amorphous phase of In-Ga-Zn-O with 1:1:4 cation stoichiometry, O atom (bonded to 4 Zn; 3.17 Å from the defect) at an O vacancy holding two H (charge +2; as one H on metal and a hydroxyl; the missing O was bonded to 2 Ga and 1 Zn; nearest metals Ga at 1.8 Å, Zn at 1.9 Å, Ga at 2.0 Å, Ga at 3.2 Å and Ga at 3.4 Å) by r2SCAN meta-GGA (remark: such values missed their lab check; a learned potential made the glass) -> quadrupole coupling C_Q of ¹⁷O -2.65 MHz, field-gradient asymmetry η 0.45
gaseous CHF2CF2CHF2, name: 1,1,2,2,3,3-hexafluoropropane by ωB97X-D3(BJ) -> zero-point energy 1.606 eV
single interstitial Cu atom in a-Na2Si2O5, charge +2, Fermi level at mid-gap, mean over cells' lowest sites by r2SCAN meta-GGA (remark: not checked against measurements; a learned potential made the glass) -> solution energy (against bulk Cu) 2.16 eV, solution energy (against a free Cu atom) -1.73 eV
polar orthorhombic (Pca21) ZrO2 with Y on 6.25% of the cation sites and compensating vacancies on 1.56% of the O sites, clamped to the polar phase's (111) plane at 0% biaxial strain, in its own lowest orientation, one quasi-random Zr30Y2O63 cell by r2SCAN meta-GGA (remark: not checked against measurements) -> shortest edge of the pseudocubic cell 5.089 Å, middle edge of the pseudocubic cell 5.132 Å, longest edge of the pseudocubic cell 5.290 Å
gas-phase dissociation Cu(allyl)⁺ → Cu + allyl⁺ by ωB97M-V//ωB97X-D3(BJ) (remark: not checked against measurements) -> dissociation energy at 0 K 2.56 eV
CH3C(C)(CH3)NH2* dissociation into CH3C(CH3)NH2* and C* on Rh(111) by rev-vdW-DF2 (remark: the barrier may be too low, as DFT didn't follow the whole path) -> C-C distance in the transition state (breaking bond) 2.53 Å, magnitude of the transition state's imaginary frequency (rigid slab) 38 cm-1, net Bader charge on the adsorbate in the transition state 0.13 e, zero-point correction to the forward barrier -0.08 eV
Cu(111) surface step *Cu(acac)2 → *Cu(CH3C(O)CHC(CH2)O)(acac) + *H, acac: acetylacetonate by optB88-vdW//rev-vdW-DF2 (remark: this method puts whole depositions too far uphill) -> reaction energy (each species adsorbed separately) 0.27 eV
cubic Sc2O3 in Ia-3, W on Sc's site, on the 8a site with 6 O neighbours at a mean 2.12 Å, with the pure elements as reservoirs by r²SCAN with HSE06 band edges (remark: not checked against measurements) -> formation energy with Fermi level in mid gap 4.79 eV, most stable charge with Fermi level in mid gap 2 e
gas-phase reaction Y(iPr)Cl2 → YCl2 + iPr by PBE0-D3(BJ) -> Y-C distance to the leaving ligand in the reactant 2.266 Å, total Wiberg-Mayer bond order to the leaving ligand 0.75, relaxed force constant of the bond that breaks 184 N/m, Bader charge on the leaving ligand in the reactant -0.55 e, electronic dissociation energy to unrelaxed fragments 283 kJ/mol
the gas-phase dissociative electron attachment e⁻ + HfH2F → HfH2 + F⁻ by PBE0-D3(BJ)//ωB97X-D3(BJ) (remark: not checked against measurements; a structure keeps a stray imaginary mode) -> thermochemical threshold energy at 0 K 3.77 eV
gaseous FeF2(CO)4, name: tetracarbonyldifluoroiron by ωB97X-D3(BJ) (remark: a ground state's spin is unsure) -> Hirshfeld charge on the Fe atom 0.08 e, Hirshfeld charge on each F atom -0.32 e, least positive Hirshfeld charge on one carbonyl ligand 0.11 e, most positive Hirshfeld charge on one carbonyl ligand 0.16 e
Si(111), with one H on each top Si atom, then modified (added H: 5.2 per nm²), recoil ejection of SiH3 from the surface, kick along the outward normal to the group SiH3 as a whole, which has 1 Si-Si bond to the surface and whose Si lies 0.55 Å below the highest atom, 1.15 nm² cell at 0 K by r2SCAN meta-GGA (remark: Bader's method divides the host's own bonds unreliably) -> Bader charge of the kicked Si (before the kick) 1.90 e, mean Bader charge of the Si bonded to it (before the kick) -0.06 e
B–O bond cleavage in B(OH)2-OB(OH)2 (a cluster model of B2O3) by HF in aqueous solution, 3 further explicit waters, etchant at 1 mol/L, associative path by ωB97M-V/C-PCM//B3LYP-D4 (remark: this method missed its lab check; the change with temperature is unreliable) -> log10 of the Eyring rate per bond in s⁻¹ (80 °C, 1 mol/L of etchant) 3.8
breaking of the Si–N bond by two molecules of aqueous HF in a SiF3-NHSiH3 cluster representing silicon nitride, 3 further explicit waters, etchant at 1 mol/L, its parts already together, associative path by ωB97M-V/SMD//B3LYP-D4 (remark: this method missed its lab check; rough, as its top isn't a saddle; ωB97M-V's Si-N barriers are far below those from measured etch rates) -> Gibbs energy barrier at 25 °C (largest rise from the reactants or any minimum reached first) 42.7 kJ/mol, log10 of the Eyring rate per bond in s⁻¹ (25 °C, 1 mol/L of preassociated etchant) 5.3
*Si3H8 → *SiH3SiH2 + *SiH3 on the Si-terminated (110) facet of Mo3Si by r²SCAN+rVV10//rev-vdW-DF2 (remark: not checked against measurements; an adsorbate has partly split) -> reaction energy (each species adsorbed separately) -1.31 eV
single H atom inserted into amorphous Ti35Si22N43, in one cell, at the most stable site, with nearby atoms Ti 1.82, Ti 1.90, Ti 2.07 Å away, without zero-point energy by r2SCAN meta-GGA (remark: not checked against measurements; a learned potential made the glass) -> solution energy at the most stable site (per atom, from H2 gas) -0.59 eV
hydrogenated amorphous silicon nitride (SiN:H) with 20% H (modelled as Si44N62H26), one Kr atom, at one cell's bottleneck, in a ring of 7 Si and 7 N atoms, centred 1.71 Å from the nearest atom of the undisturbed glass, closest contact Kr to H 2.42 Å by transition-state theory on r²SCAN+rVV10 (remark: not checked against measurements; the glass is a bond-switching model; bonds of the glass change; uncertain by an order of magnitude or more; a real film may be far more permeable) -> log10 of the permeability in mol/(m s Pa) (that cell's, dilute gas, 25 °C) -86.4, log10 of the permeability in mol/(m s Pa) (that cell's, dilute gas, 200 °C) -59.9, log10 of the permeability in mol/(m s Pa) (that cell's, dilute gas, 400 °C) -46.4
amorphous phase of In-Ga-Zn-O with 1:3:2 cation stoichiometry, O atom (bonded to 2 In, 1 Ga and 1 Zn; 3.84 Å from the defect) at an O vacancy (charge +2; the missing O was bonded to 1 In, 1 Ga and 1 Zn; nearest metals Zn at 2.4 Å, In at 2.5 Å, Ga at 2.8 Å, Zn at 3.1 Å and Zn at 3.3 Å) by r2SCAN meta-GGA (remark: not checked against measurements; a learned potential made the glass; without the cell's charged background, about 0.2 eV higher per unit of positive charge; with the core hole its sign may differ) -> initial-state O 1s binding-energy shift (relative to its element's mean in the defect-free film) 0.24 eV, initial-state O 1s binding-energy shift (relative to the same atom without the defect) 0.11 eV
gaseous WCl5(OH2), name: aquapentachlorotungsten by ωB97M-V//ωB97X-D3(BJ) -> W 5d share of the extra electron's orbital in the relaxed anion 67 %, Cl 3p share of the extra electron's orbital in the relaxed anion 29 %, root-mean-square radius of the extra electron's orbital in the relaxed anion 1.7 Å
isolated neutral Nb–Hf atom pair, lowest electronic state found, relative to the separate atoms by scalar-relativistic LDA (remark: not checked against measurements; lacks spin-orbit coupling, which matters here) -> interaction energy (1.8 Å apart) -2.169 eV, interaction energy (2 Å apart) -4.507 eV, interaction energy (2.2 Å apart) -4.851 eV
InGaZnO4 in a low-density amorphous state at 5.24 g/cm³, O atom (bonded to 1 Ga and 2 Zn; 2.98 Å from the defect) at an O vacancy holding one H (charge -1; as H on metal; the missing O was bonded to 2 Ga and 1 Zn; nearest metals Ga at 1.7 Å, Ga at 1.8 Å, Zn at 3.1 Å, Zn at 3.3 Å and In at 3.4 Å) by HSE06 on r²SCAN geometries (remark: such values missed their lab check; a learned potential made the glass; metals trap two of the electrons, and in HSE06 such forms are almost never as stable as charge +1) -> quadrupole coupling C_Q of ¹⁷O 4.74 MHz
process C2F3Br(g) + e⁻ → CFBrCF(g) + F⁺(g) + 2e⁻, parent molecule: bromotrifluoroethylene by r²SCAN-D4//ωB97X-D3(BJ) -> thermochemical threshold energy at 0 K 22.79 eV
O vacancy near the amorphous HfO2/amorphous InGaZn4O7 interface, 0.9 Å into the amorphous InGaZn4O7 from interface 2 by HISS (remark: one site in one model; the same calculation in HSE06 missed its lab check) -> transition level above valence band of amorphous InGaZn4O7 (+1/0) 2.20 eV
the gas-phase reaction SiH(CH3)3 → Si(CH3)2 + CH4 by ωB97M(2)//PBE0-D3(BJ) (remark: the same calculation in ωB97M-V missed its lab check on main-group barriers) -> activation enthalpy at 298 K (one step) 322.5 kJ/mol